MACE-MPA-0 (machine-learned potential) gives B2NP (space group #115) (remark: doubtful: it relaxed to a cell whose proportions differ from the given one's by over 8%) a Voigt–Reuss–Hill shear modulus of 89.43 GPa, a Young's modulus E in the Hill approximation of 227.6 GPa, a stiffness matrix element C11 of 241.8 GPa, a stiffness matrix element C12 of 58.34 GPa, a stiffness matrix element C13 of 177.4 GPa and a stiffness matrix element C33 of 376.2 GPa.
DFT (LDA) gives Co3NiTe4 (space group #10) a density of states within about 0.2 eV of the Fermi energy of 0.918 states/eV per atom.
DFT (LDA) predicts that NbTi3C4 (space group #166) (under biaxial strain of -2% in the (0001) plane) has a volume per atom of 9.7 A^3/atom.
rVV10 gives MoAsBr (space group P-6m2) a mass density of 6.618 g/cm^3, an average distance from each atom to its closest neighbor of 2.660 Å, an a-axis lattice constant of 3.228 Å, a c-axis lattice parameter of 13.94 Å and an avg. NN distance at the As site (3 neighbors) of 2.631 Å.
r²SCAN+D3(BJ) gives a two-dimensional (2D) nanosheet of In3Se2S a calculated direct band gap of 2.078 eV.
mBJ gives cubic BaTiO3 (remark: doubtful) a me* of 0.79 m_e. Measurements on BaTiO3 (P4mm) find an electron mass of 6.5 m_e.
DFT-PBEsol gives Ag2NiSn (space group #59) (under 10 GPa pressure) a volume per atom of 15.1 A^3/atom.
GFN1-xTB (tight binding) predicts that SiGe7 (space group P3m1) has a calculated band gap Eg of 0.00 eV.
MS2 predicts that InGaAsSb (space group Pmm2) has a formation enthalpy of -0.15 eV per atom.
DFT-PBE gives tetragonal ZrOS (space group #129) (under biaxial strain of -1% in the (001) plane) a calculated band gap Eg of 0.71 eV.
DFT (LDA) predicts that In2Ga3AlP6 (space group #8) (under 9 GPa pressure) (remark: doubtful: the average over energy may be far from the value at the Fermi level itself, and can even change the other way) has a density of states within about 0.4 eV of the Fermi energy of 0.280 states/eV per atom.
DFT-PBEsol gives CuZn (space group #221) (using the AgZn cell parameters) a calculated band gap Eg of 0.00 eV. When unstrained CuZn (Pm-3m) is measured, the band gap is 0 eV (metallic, no gap).
MACE-MPA-0 (machine-learned potential) predicts that Ta2CS (space group #38) has a formation enthalpy of -0.29 eV per atom.
DFT-PBEsol gives CoCuNiSn (space group #216) a mass density of 9.717 g/cm^3, an average distance from each atom to its closest neighbor of 2.553 Å, an a-axis lattice constant of 5.896 Å and an avg. NN distance at the Co site (8 neighbors) of 2.553 Å.
DFT-PBEsol gives Hf3Ti3PtAl2 (space group #38) a density of states at the Fermi level of 0.956 states/eV per atom.
RPBE predicts that Pb2SnTiO6 (space group P4mm) (remark: doubtful: it includes the strain energy of another functional's geometry) has a total-energy difference E − E_Pmm2 of -9.62 meV atom⁻¹.
DFT-PBE gives KLiNb2O6 (space group R3) (-1% biaxial strain in the (0001) plane) an E_strained − E_unstrained of 2.454 meV atom⁻¹ and a mean in-plane stress (negative in compression) of -2.332 GPa.
DFT-PBEsol predicts that TiMoN2 (space group #187) (under 9 GPa pressure) has a density of states within about 0.2 eV of the Fermi energy of 0.340 states/eV per atom and a mean Fermi velocity ⟨vF⟩ of 2.088 10⁵ m/s.
rSCAN gives TiGeSi2O8 (space group P3m1) (remark: doubtful) a me* of 4.96 m_e.
DFT (LDA) gives Pb2ZrSnO6 (space group #38) (under biaxial strain of -1% in the (100) plane) a calculated band gap Eg of 2.40 eV.
DFT (LDA) gives BaAl2ZrO6 (space group #155) a calculated band gap Eg of 3.07 eV.
CHGNet 0.3.0 (machine-learned potential) predicts that ScTaPd6 (space group #123) (+3% uniaxial deformation along [001]) has a volume per atom of 15.9 A^3/atom.
DFT-PBEsol gives ordered Hf0.5Ti0.5N (space group #187) (+1% uniaxial deformation along [1-100]) a density of states within about 0.2 eV of the Fermi energy of 0.264 states/eV per atom, an E_strained − E_unstrained of 1.406 meV atom⁻¹ and a tension-positive uniaxial stress of 4.730 GPa.
DFT-PBEsol predicts that LiAgF4 (space group #14) (+3% uniaxial deformation along [100]) (remark: doubtful) has a me* of 3.46 m_e.